DFT results

r2SCAN meta-GGA predicts that an O atom (bonded to 3 In and 1 Ga; 3.28 Å from the defect) at an O vacancy (charge 0; the missing O was bonded to 4 In; nearest metals In at 1.9 Å, In at 2.1 Å, In at 2.2 Å, In at 2.6 Å and In at 3.6 Å) in amorphous In-Ga oxide (In:Ga = 2:1) (remark: such values missed their lab check; a learned potential made the glass; it may ionize in a larger cell) has a ¹⁷O quadrupole coupling constant (C_Q) of 1.57 MHz and an electric-field-gradient (EFG) asymmetry η of 0.56.